At the PBE level, Cs2Pd [P63/mmc] shows a magnetic moment per atom of 0.00 μ_B/atom.
At the r²SCAN level, K2RuBr6 [I4/mmm] shows a magnetic moment per atom of 0.00 μ_B/atom.